We ran rev-vdW-DF2 on Li₂AlGaC₂ [P4̄m2] and found that its formation energy referenced to the F4̄3m phases of LiGaC and LiAlC is -0.774 meV/atom.